First-principles data

When monoclinic ordered SnSi2.5Ge0.5C3 (space group Cm, no. 8) is calculated with DFT (PBEsol), the formation energy is 0.23 eV/atom.
When Si replacing Ga (Si_{Ga}) in tetragonal Ti4Ru5Ga (space group P4/mmm, no. 123) (1 in 4) is calculated with HSE06 hybrid DFT, the substitution energy is -0.67 eV.
We ran EAM (force field) on tetragonal FeCo2Pt3Ni2 (space group P4mm, no. 99) (remark: doubtful: it relaxed to a cell whose proportions differ from the given one's by over 8%) and found that its bulk modulus is 215 GPa.
We ran MACE-MPA-0+D3(BJ) (machine-learned potential) on tetragonal phosphonium bromide (space group P4/nmm, no. 129) and found that its volume is 13.3 Å³/atom.
When the (11-20) facet of trigonal ordered ZrSb0.5As0.25P0.25 (space group P-3m1, no. 164) (3.8 Å film) is calculated with HSE06 hybrid DFT, the work function is 4.60 eV.
We ran PET-OMat-S (machine-learned potential) on orthorhombic Mg2InAsN4 (space group Pmn21, no. 31) and found that its elastic Debye temperature is 550.2 K.
When a (110) film of Co2AlSi (about 8 Å thick (on the ordered crystal's own axes), with Ga for the outermost Al) is calculated with GAM, the density of states within about 0.2 eV of the Fermi level is 0.633 states/eV per atom, the spin polarisation near the Fermi level is -39.68 % and the largest spin moment on one atom is 0.752 μB.
We ran DFT-LDA on rhombohedral BaNi4O8 (space group R-3m, no. 166) and found that its density of states within about 0.4 eV of the Fermi level is 0.644 states/eV per atom, its spin polarisation near the Fermi level is 38.10 % and its largest spin moment on one atom is 1.009 μB.
When Y6Rh2AlIn5Ge4 (space group Amm2) is calculated with r2SCAN meta-GGA, the formation energy is -0.87 eV/atom.
When MgIrZn2 (space group I4/mmm) is calculated with MACE-MPA-0 (machine-learned potential), the shear modulus (Hill average) is 50.07 GPa, the Young's modulus (Hill average) is 131.5 GPa, the elastic constant C11 is 155.3 GPa, the elastic constant C12 is 109.2 GPa, the elastic constant C13 is 95.70 GPa and the elastic constant C33 is 146.2 GPa.
When monoclinic InGa2S4 (space group Pm, no. 6) is calculated with rev-vdW-DF2, the formation energy is -0.64 eV/atom.
We ran HSE06 hybrid DFT on Mn replacing Fe (Mn_{Fe}) (next to 3 Co, 6 Fe and 3 Ni) in trigonal Fe2Co5Ni3 (space group P3m1, no. 156) (25% Mn) and found that its density of states within about 0.4 eV of the Fermi level is 0.381 states/eV per atom, its spin polarisation near the Fermi level is -47.98 %, its net spin moment of the cell is 35.67 μB and its largest spin moment on one atom is 3.539 μB.